DFT results

## Li4SrP2 (space group R-3m, no. 166)
DFT (r2SCAN) results
atomic volume: 17.8 Å^3/atom